Relaxed structures from a DFT study of the reaction N2H4(g) + CH3* → N2H3* + CH4(g) (exchange with a surface group; the molecule's H atom bonds to the surface group's C atom, and the rest of the molecule stays on the surface) at a surface Ga atom on otherwise H-covered GaN(0001)

They can include metastable forms and reference structures, such as a clean host or a free molecule. Learned potentials proposed many of the starting structures, and made any amorphous part.

A slab (B3CF9Ga48H24N50), relaxed in r2SCAN+rVV10 with the first 45 atoms held:
135
Lattice="11.0051 0 0 -5.5026 9.5307 0 0 0 27.5" pbc="T T F"
F 3.091 1.156 6
F 8.459 2.099 6
F -0.544 3.099 6
F -2.412 4.332 6
F 2.956 5.276 6
F 4.958 6.276 6
F 3.091 7.509 6
F -2.546 8.453 6
F -0.544 9.453 6
B 3.668 0 6.457
B -1.834 3.177 6.457
B 3.668 6.354 6.457
H 9.171 0 6.987
H 0.917 1.588 6.987
H 6.42 1.588 6.987
H 3.668 3.177 6.987
H 0.917 4.765 6.987
H 6.42 4.765 6.987
H -1.834 6.354 6.987
H -4.585 7.942 6.987
H 0.917 7.942 6.987
N 3.668 0 7.997
N 9.171 0 7.997
N 0.917 1.588 7.997
N 6.42 1.588 7.997
N -1.834 3.177 7.997
N 3.668 3.177 7.997
N 0.917 4.765 7.997
N 6.42 4.765 7.997
N -1.834 6.354 7.997
N 3.668 6.354 7.997
N -4.585 7.942 7.997
N 0.917 7.942 7.997
Ga 1.834 0 8.635
Ga 7.337 0 8.635
Ga -0.917 1.588 8.635
Ga 4.586 1.588 8.635
Ga 1.834 3.177 8.635
Ga 7.337 3.177 8.635
Ga -0.917 4.765 8.635
Ga 4.585 4.765 8.635
Ga -3.668 6.354 8.635
Ga 1.834 6.354 8.635
Ga -0.917 7.942 8.635
Ga 4.585 7.942 8.635
N 7.337 0 10.569
N 4.59 1.595 10.584
N 10.09 1.579 10.576
N 1.838 3.177 10.568
N 7.326 3.177 10.576
N -0.913 4.771 10.579
N 4.589 4.763 10.578
N 1.832 6.355 10.577
N 7.329 6.352 10.565
N -0.91 7.943 10.58
N 4.585 7.946 10.576
N -3.672 9.527 10.582
Ga 3.67 0.005 11.222
Ga 0.916 1.588 11.218
Ga 6.424 1.587 11.234
Ga 3.674 3.184 11.231
Ga 9.165 3.171 11.205
Ga 0.924 4.769 11.226
Ga 6.415 4.762 11.239
Ga -1.843 6.36 11.209
Ga 3.671 6.353 11.229
Ga 0.925 7.94 11.231
Ga 6.41 7.939 11.229
Ga 3.668 9.524 11.236
N -1.854 6.367 13.14
N 3.672 0.008 13.192
N 0.917 1.59 13.156
N 6.432 1.585 13.175
N 3.673 3.189 13.171
N 9.164 3.169 13.152
N 0.928 4.764 13.168
N 6.416 4.764 13.177
N 3.671 6.353 13.176
N 0.931 7.939 13.172
N 6.405 7.934 13.165
N 3.663 9.522 13.172
Ga -0.931 4.78 13.731
Ga 4.609 1.626 13.805
Ga 10.087 1.574 13.798
Ga 1.846 3.164 13.813
Ga 7.33 3.18 13.828
Ga 1.85 6.357 13.836
Ga 7.322 6.354 13.836
Ga -0.898 7.918 13.781
Ga -3.702 9.52 13.782
Ga 4.588 4.776 13.865
Ga 4.577 7.939 13.86
Ga 1.839 9.527 13.858
N -0.904 1.585 15.737
N -0.943 4.809 15.661
N -0.908 7.931 15.75
N -3.685 9.523 15.749
N 4.608 1.618 15.776
N 1.839 3.16 15.759
N 7.349 3.173 15.785
N 4.594 4.764 15.79
N 1.823 6.337 15.795
N 7.324 6.359 15.756
N 4.579 7.946 15.785
N 1.833 9.515 15.782
Ga 3.675 0.013 16.015
Ga -1.804 3.197 16.206
Ga 0.882 4.737 16.214
Ga 0.921 1.573 16.438
Ga -1.876 6.371 16.423
Ga 6.452 1.57 16.513
Ga 3.674 3.204 16.529
Ga 6.423 4.776 16.502
Ga 3.682 6.352 16.516
Ga 0.927 7.944 16.507
Ga 6.401 7.92 16.507
Ga 3.667 9.526 16.494
H 0.878 1.58 18.018
H -1.772 6.289 18
H 9.199 0.14 18.052
H 6.451 1.594 18.071
H 6.528 4.757 18.061
H 3.625 6.357 18.073
H 0.835 7.873 18.065
H -4.524 7.974 18.059
N -1.039 3.455 18.222
N 0.107 4.363 18.242
H -0.676 2.527 18.466
C 3.597 3.145 18.5
H -0.265 5.282 18.504
H 3.144 2.219 18.859
H 4.601 3.222 18.918
H -1.72 3.751 18.92
H 0.773 4.046 18.946
H 3.029 3.993 18.893

A slab (B3CF9Ga48H24N50), relaxed in r2SCAN+rVV10 with the first 45 atoms held:
135
Lattice="11.0051 0 0 -5.5026 9.5307 0 0 0 27.5" pbc="T T F"
F 3.091 1.156 6
F 8.459 2.099 6
F -0.544 3.099 6
F -2.412 4.332 6
F 2.956 5.276 6
F 4.958 6.276 6
F 3.091 7.509 6
F -2.546 8.453 6
F -0.544 9.453 6
B 3.668 0 6.457
B -1.834 3.177 6.457
B 3.668 6.354 6.457
H 9.171 0 6.987
H 0.917 1.588 6.987
H 6.42 1.588 6.987
H 3.668 3.177 6.987
H 0.917 4.765 6.987
H 6.42 4.765 6.987
H -1.834 6.354 6.987
H -4.585 7.942 6.987
H 0.917 7.942 6.987
N 3.668 0 7.997
N 9.171 0 7.997
N 0.917 1.588 7.997
N 6.42 1.588 7.997
N -1.834 3.177 7.997
N 3.668 3.177 7.997
N 0.917 4.765 7.997
N 6.42 4.765 7.997
N -1.834 6.354 7.997
N 3.668 6.354 7.997
N -4.585 7.942 7.997
N 0.917 7.942 7.997
Ga 1.834 0 8.635
Ga 7.337 0 8.635
Ga -0.917 1.588 8.635
Ga 4.586 1.588 8.635
Ga 1.834 3.177 8.635
Ga 7.337 3.177 8.635
Ga -0.917 4.765 8.635
Ga 4.585 4.765 8.635
Ga -3.668 6.354 8.635
Ga 1.834 6.354 8.635
Ga -0.917 7.942 8.635
Ga 4.585 7.942 8.635
N 1.831 0 10.577
N 7.334 0.001 10.567
N -0.914 1.586 10.58
N 4.587 1.593 10.576
N 1.836 3.176 10.566
N 7.331 3.174 10.581
N -0.917 4.771 10.581
N 4.587 4.76 10.581
N -3.666 6.355 10.567
N 1.829 6.354 10.581
N -0.915 7.939 10.576
N 4.588 7.946 10.579
Ga 3.67 0.001 11.224
Ga 9.168 0.001 11.22
Ga 0.921 1.587 11.227
Ga 6.413 1.587 11.231
Ga -1.835 3.178 11.222
Ga 3.669 3.172 11.231
Ga 0.917 4.762 11.222
Ga 6.422 4.767 11.222
Ga -1.833 6.36 11.23
Ga 3.669 6.353 11.22
Ga -4.582 7.944 11.226
Ga 0.913 7.944 11.229
N 3.671 0.002 13.174
N 9.164 0 13.157
N 0.925 1.591 13.162
N 6.411 1.581 13.169
N -1.836 3.179 13.19
N 3.665 3.169 13.169
N 0.918 4.756 13.158
N 6.425 4.771 13.159
N -1.836 6.366 13.168
N 3.67 6.353 13.185
N -4.578 7.94 13.161
N 0.913 7.949 13.165
Ga 1.833 0 13.821
Ga 7.335 -0.001 13.841
Ga -0.9 1.564 13.792
Ga 4.582 1.59 13.845
Ga 1.836 3.175 13.85
Ga 7.304 3.173 13.796
Ga 4.601 4.735 13.797
Ga -0.905 4.796 13.797
Ga -3.666 6.356 13.842
Ga 1.804 6.352 13.787
Ga -0.915 7.947 13.838
Ga 4.603 7.968 13.791
N 1.814 6.339 15.745
N 4.585 1.6 15.789
N 10.093 1.568 15.755
N 1.832 3.176 15.765
N 7.311 3.176 15.762
N 4.606 4.746 15.757
N -0.909 4.789 15.764
N -3.665 6.353 15.758
N -0.903 7.941 15.782
N 4.592 7.963 15.758
N -3.685 9.529 15.75
N 1.838 9.528 15.755
Ga 9.168 3.179 16.026
Ga 3.67 6.349 16.02
Ga 3.66 0 16.323
Ga 9.144 0.001 16.51
Ga 0.925 1.595 16.474
Ga 6.423 1.565 16.486
Ga 3.651 3.182 16.526
Ga 0.928 4.742 16.506
Ga 6.436 4.789 16.507
Ga -1.849 6.368 16.494
Ga -4.576 7.931 16.47
Ga 0.938 7.949 16.481
H 0.907 1.555 18.035
H 6.451 1.561 18.049
H -4.566 7.949 18.036
H 1.023 7.881 18.033
H 9.183 0.003 18.06
H 0.891 4.787 18.057
H 6.436 4.763 18.059
H -1.838 6.399 18.056
N 3.393 0.011 18.363
C 3.645 3.319 18.497
H 3.063 0.937 18.638
H -2.908 8.929 18.555
H 3.717 4.371 18.786
H 2.715 2.947 18.933
H 4.499 2.813 18.953
H 5.239 0.214 19.079
H -0.815 8.229 19.1
N -1.078 9.186 19.329

A slab (B3CF9Ga48H24N50), relaxed in r2SCAN+rVV10 with the first 45 atoms held:
135
Lattice="11.0051 0 0 -5.5026 9.5307 0 0 0 27.5" pbc="T T F"
F 3.091 1.156 6
F 8.459 2.099 6
F -0.544 3.099 6
F -2.412 4.332 6
F 2.956 5.276 6
F 4.958 6.276 6
F 3.091 7.509 6
F -2.546 8.453 6
F -0.544 9.453 6
B 3.668 0 6.457
B -1.834 3.177 6.457
B 3.668 6.354 6.457
H 9.171 0 6.987
H 0.917 1.588 6.987
H 6.42 1.588 6.987
H 3.668 3.177 6.987
H 0.917 4.765 6.987
H 6.42 4.765 6.987
H -1.834 6.354 6.987
H -4.585 7.942 6.987
H 0.917 7.942 6.987
N 3.668 0 7.997
N 9.171 0 7.997
N 0.917 1.588 7.997
N 6.42 1.588 7.997
N -1.834 3.177 7.997
N 3.668 3.177 7.997
N 0.917 4.765 7.997
N 6.42 4.765 7.997
N -1.834 6.354 7.997
N 3.668 6.354 7.997
N -4.585 7.942 7.997
N 0.917 7.942 7.997
Ga 1.834 0 8.635
Ga 7.337 0 8.635
Ga -0.917 1.588 8.635
Ga 4.586 1.588 8.635
Ga 1.834 3.177 8.635
Ga 7.337 3.177 8.635
Ga -0.917 4.765 8.635
Ga 4.585 4.765 8.635
Ga -3.668 6.354 8.635
Ga 1.834 6.354 8.635
Ga -0.917 7.942 8.635
Ga 4.585 7.942 8.635
N 1.829 -0.001 10.581
N 4.586 1.595 10.581
N 10.09 1.583 10.581
N 1.836 3.178 10.567
N 7.332 3.179 10.581
N -0.914 4.768 10.58
N 4.587 4.761 10.576
N 1.831 6.353 10.577
N 7.334 6.353 10.567
N -0.914 7.939 10.58
N 4.587 7.945 10.576
N 1.836 9.53 10.566
Ga 3.669 0.002 11.22
Ga 0.918 1.592 11.222
Ga 6.42 1.587 11.221
Ga -1.834 3.176 11.221
Ga 3.669 3.183 11.233
Ga 0.921 4.767 11.228
Ga 6.414 4.767 11.231
Ga -1.837 6.354 11.219
Ga 3.67 6.352 11.225
Ga 0.921 7.94 11.226
Ga 6.415 7.94 11.229
Ga 3.67 9.525 11.228
N 3.669 0.003 13.187
N 0.92 1.598 13.16
N 6.423 1.582 13.156
N 3.665 3.187 13.17
N 9.171 3.175 13.188
N 0.925 4.763 13.165
N 6.412 4.773 13.167
N -1.841 6.353 13.156
N 3.67 6.351 13.174
N 0.925 7.943 13.162
N 6.415 7.936 13.166
N 3.667 9.52 13.166
Ga 1.804 0 13.788
Ga 7.339 -0.001 13.838
Ga 4.6 1.62 13.799
Ga 10.101 1.558 13.796
Ga 7.304 3.18 13.793
Ga -0.9 4.79 13.791
Ga 4.585 4.764 13.849
Ga 1.834 6.353 13.824
Ga 7.335 6.353 13.842
Ga -0.901 7.917 13.789
Ga 4.586 7.939 13.834
Ga 1.838 3.179 13.852
N 1.813 0.011 15.75
N 7.339 0.001 15.752
N 4.604 1.61 15.761
N 10.097 1.565 15.763
N 1.834 3.177 15.768
N 7.311 3.174 15.751
N -0.914 4.786 15.755
N 4.591 4.756 15.792
N -3.664 6.355 15.754
N 1.821 6.356 15.758
N -0.912 7.922 15.753
N 4.595 7.945 15.778
Ga 3.67 0.006 16.02
Ga 9.166 3.175 16.023
Ga 3.668 6.351 16.318
Ga 0.927 1.613 16.507
Ga 6.437 1.567 16.504
Ga 3.653 3.178 16.537
Ga 0.922 4.756 16.472
Ga 6.431 4.783 16.505
Ga -1.863 6.354 16.508
Ga -4.569 7.93 16.469
Ga 0.923 7.958 16.462
Ga 3.651 9.52 16.493
H 0.897 4.796 18.035
H -4.522 7.988 18.03
H 0.925 7.956 18.031
H 0.89 1.563 18.058
H 6.445 1.586 18.055
H 6.498 4.763 18.053
H -1.814 6.364 18.058
H 3.652 9.488 18.055
N 3.336 6.405 18.358
C 3.653 3.097 18.507
H 2.626 7.14 18.462
H 2.864 5.528 18.579
H 3.912 2.088 18.838
H 2.664 3.323 18.912
H 4.393 3.774 18.94
H 5.114 7.166 18.876
N 4.42 6.55 19.296
H 4.06 7.025 20.118

A slab (B3F9Ga48H20N50), relaxed in r2SCAN+rVV10 with the first 45 atoms held:
130
Lattice="11.0051 0 0 -5.5026 9.5307 0 0 0 27.5" pbc="T T F"
F 3.091 1.156 6
F 8.459 2.099 6
F -0.544 3.099 6
F -2.412 4.332 6
F 2.956 5.276 6
F 4.958 6.276 6
F 3.091 7.509 6
F -2.546 8.453 6
F -0.544 9.453 6
B 3.668 0 6.457
B -1.834 3.177 6.457
B 3.668 6.354 6.457
H 9.171 0 6.987
H 0.917 1.588 6.987
H 6.42 1.588 6.987
H 3.668 3.177 6.987
H 0.917 4.765 6.987
H 6.42 4.765 6.987
H -1.834 6.354 6.987
H -4.585 7.942 6.987
H 0.917 7.942 6.987
N 3.668 0 7.997
N 9.171 0 7.997
N 0.917 1.588 7.997
N 6.42 1.588 7.997
N -1.834 3.177 7.997
N 3.668 3.177 7.997
N 0.917 4.765 7.997
N 6.42 4.765 7.997
N -1.834 6.354 7.997
N 3.668 6.354 7.997
N -4.585 7.942 7.997
N 0.917 7.942 7.997
Ga 1.834 0 8.635
Ga 7.337 0 8.635
Ga -0.917 1.588 8.635
Ga 4.586 1.588 8.635
Ga 1.834 3.177 8.635
Ga 7.337 3.177 8.635
Ga -0.917 4.765 8.635
Ga 4.585 4.765 8.635
Ga -3.668 6.354 8.635
Ga 1.834 6.354 8.635
Ga -0.917 7.942 8.635
Ga 4.585 7.942 8.635
N 7.339 0 10.571
N 4.59 1.597 10.591
N 10.089 1.578 10.573
N 1.837 3.177 10.572
N 7.33 3.176 10.574
N -0.915 4.77 10.576
N 4.588 4.762 10.586
N 1.831 6.357 10.574
N 7.329 6.353 10.563
N -0.908 7.942 10.578
N 4.583 7.948 10.576
N -3.674 9.526 10.581
Ga 0.91 1.586 11.217
Ga 6.432 1.589 11.232
Ga 3.67 3.184 11.236
Ga 9.169 3.17 11.21
Ga 0.92 4.774 11.22
Ga 6.424 4.76 11.233
Ga -1.841 6.359 11.208
Ga 3.665 6.36 11.225
Ga 0.926 7.94 11.237
Ga 6.408 7.937 11.23
Ga -1.835 9.528 11.214
Ga 3.67 9.527 11.244
N -1.853 6.368 13.133
N 0.907 1.587 13.154
N 6.443 1.588 13.177
N 3.666 3.188 13.202
N 9.168 3.166 13.151
N 0.92 4.773 13.154
N 6.434 4.76 13.172
N 3.662 6.363 13.174
N 0.935 7.936 13.176
N 6.4 7.932 13.163
N -1.833 9.527 13.184
N 3.666 9.527 13.18
Ga -0.933 4.78 13.749
Ga 4.621 1.59 13.755
Ga 10.082 1.58 13.832
Ga 1.792 3.175 13.793
Ga 4.612 4.811 13.808
Ga 7.332 6.359 13.838
Ga -0.893 7.906 13.787
Ga -3.709 9.52 13.785
Ga 7.352 3.179 13.853
Ga 1.838 6.347 13.866
Ga 4.575 7.944 13.869
Ga 1.845 9.523 13.866
N -0.947 4.816 15.642
N 7.32 6.356 15.749
N -0.901 7.929 15.749
N -3.692 9.52 15.737
N -0.891 1.59 15.767
N 4.608 1.595 15.778
N 1.803 3.174 15.762
N 7.374 3.172 15.807
N 4.613 4.784 15.771
N 1.818 6.33 15.811
N 4.572 7.94 15.792
N 1.833 9.527 15.784
Ga 3.654 3.208 16.035
Ga -1.848 9.511 16.02
Ga -1.759 3.216 16.299
Ga 0.832 4.774 16.405
Ga -1.867 6.356 16.443
Ga 9.173 0.001 16.512
Ga 0.921 1.563 16.511
Ga 6.481 1.578 16.533
Ga 6.455 4.774 16.513
Ga 3.657 6.366 16.533
Ga 0.932 7.948 16.522
Ga 6.4 7.913 16.509
H -1.838 6.323 18.005
H 9.171 0.098 18.067
H 0.987 1.479 18.057
H 6.379 1.609 18.084
H 6.461 4.752 18.069
H 3.649 6.273 18.084
H 0.853 7.936 18.074
H -4.524 7.955 18.057
N -1.033 3.653 18.222
N 0.287 4.273 18.181
H -1.711 4.292 18.644
H -0.971 2.819 18.804
H 0.321 4.975 18.911
